First-principles data

| Crystal | Space group | Theory | Shear modulus [GPa] | Young's modulus [GPa] |
|---|---|---|---|---|
| Mn6Si6Ta | P6/mmm | DFT (r2SCAN) | 139 | 332 |